Calculated properties

* monoclinic Rb<sub>3</sub>InTh<sub>2</sub>Te<sub>6</sub> [No. 12]: r²SCAN+rVV10 Th quadrupolar coupling constant C<sub>Q</sub> (absolute value) 737 MHz, highest Th NQR frequency 198 MHz